Simulation summary

Compound  Space group  Functional  K$_0$ [GPa]
Ba3InO  Pm-3m  r²SCAN  35
vanadium ruthenium cobalt silicide VRuCoSi$_3$  R3m, rhombohedral  GGA-PBEsol  190
Ge2 Si2 W1 Zr1  C2/m, monoclinic  PET-OMAD-S (machine-learned potential)  144
intermetallic RhAl$_3$  Pmmn, orthorhombic  PET-OMat-S (machine-learned potential)  116
calcium zinc oxide CaZnO$_2$  Pnma, orthorhombic  rigid-ion Morse (force field)  124
Al1 B3 Ga2 N2 P4  Cm, monoclinic  PET-MAD-S 1.6 (machine-learned potential)  138
Na6 S2 Se1  I4/mmm, tetragonal  PBEsol+U  28
intermetallic IrCuAl$_4$  I422, tetragonal  GGA-PBEsol  138
cobalt palladium silicide CoPd$_2$Si$_6$  P$\bar{3}$m1, trigonal  GGA-PBEsol  156
lithium thallium sulfide LiTlS  P4/nmm, tetragonal  vdW-DF2  19
Br3 Cl3 Ge1 Na1 Sc1  P1, triclinic  PET-MAD-S 1.6 (machine-learned potential)  20
hafnium zirconium niobium nitride HfZr$_2$NbN$_4$  Pmmm, orthorhombic  GGA-PBEsol  285